Within transition-state theory on r2SCAN+rVV10, the reaction Se-Se + CH3OH → Se-OCH3 + H-Se of one molecule with one Se-Se bond in a-GeSe₂ (at one 2.38 Å bond picked for a low transition state, with the attacked Se bonded to 1 Ge and 1 Se, and the leaving Se to 1 Ge and 1 Se at an angle of 96° to the bond) (remark: not checked against measurements; a learned potential made the glass; a higher saddle may lie on the way; no tunnelling or back reaction) is found to have a log10 of the pre-exponential factor in s⁻¹ at 25 °C, including the zero-point contribution of 14.2, a log10 of the first-order rate constant in s⁻¹ at 400 °C for a molecule adjacent to the bond of -2.4, a log10 of the pre-exponential factor in s⁻¹ at 400 °C, including the zero-point contribution of 12.8, a log10 of the first-order rate constant in s⁻¹ at 900 °C for a molecule adjacent to the bond of 3.7 and a log10 of the pre-exponential factor in s⁻¹ at 900 °C, including the zero-point contribution of 12.4.